First-principles data

[r²SCAN+U] Ba4CuIr2O9 (space group P1): calculated smallest direct gap = 0.44 eV, bandgap calculated with spin–orbit coupling (SOC) = 0.53 eV
[r²SCAN] Na2Cu5Si4O14 (space group P-1): stiffness coefficient c11 = 138 GPa, stiffness coefficient c12 = 60.0 GPa, stiffness coefficient c13 = 69.2 GPa, stiffness coefficient c22 = 119 GPa, stiffness coefficient c23 = 69.5 GPa, stiffness coefficient c33 = 225 GPa
[r²SCAN] Pd4Au3Sn (space group I4/mmm): Pd–Au nearest-neighbor distance = 2.79 Å, Pd–Sn nearest-neighbor distance = 2.79 Å
[r²SCAN] La6CoAu2 (space group P21/c): EFG Vzz (Co) = 4.40 ×10²¹ V/m², EFG asymmetry parameter η at the Co site = 0.99, size of the Co NMR quadrupolar coupling CQ = 44.7 MHz, highest-frequency Co NQR line = 8.56 MHz